With PBEsol ΔSCF on r2SCAN+rVV10 geometries, we obtain for an N atom (in a molecule with no bond to the surface; bonded to H, C and N; donating an H bond to O) of intact adsorbed 1,2,4-triazole on amorphous SiO2 with a surface Si-CH3 density of 4.1 nm⁻² (areal coverage of 0.69 per square nanometer) (remark: not checked against measurements; one small patch, and a learned potential made the glass) a core-level N 1s binding-energy shift (relative to N bonded to H, C and N in gaseous triazole) of -1.99 eV.